amorphous porous organosilicate (SiCOH) with a 2:3 molar ratio of methyl groups to silicon (Si27C18O45H54 structural model), reaction Si-O + CH3OH → Si-OCH3 + H-O of one molecule with one Si-O bond, at one 1.63 Å bond picked for a low product, with the attacked Si bonded to 3 O and 1 C, and the leaving O to 2 Si at an angle of 138° to the bond, at the transition state | r2SCAN+rVV10 (remark: the glass is a bond-switching model; the highest of 2 saddles; a higher saddle may lie on the way) | imaginary wavenumber with the rest of the glass held still: 229 cm-1 | distance from the attacked Si to the leaving O: 1.84 Å | distance from the attacked Si to the molecule's O: 1.83 Å | distance from the molecule's O to the transferred H: 1.41 Å | distance from the leaving O to the transferred H: 1.07 Å